rVV10 predicts that substitutional Al on the Se site (Al_Se) (site 2 of 2) in rhombohedral InSe (1 in 14) has a computed electronic gap between occupied and empty levels of 0.000 eV. DFT (PBEsol) predicts that Zn substituting for Co (next to 8 Co and 4 Pd) in Co5Pd3 in I4/mmm (1 in 20) has a density of electronic states g(E) within roughly 0.4 eV on either side of the Fermi level of 1.111 states/eV per atom, a spin polarization near the Fermi level of -70.48 %, a total spin magnetic moment of the cell of 37.79 μ_B and a maximum local spin moment of 1.861 μ_B.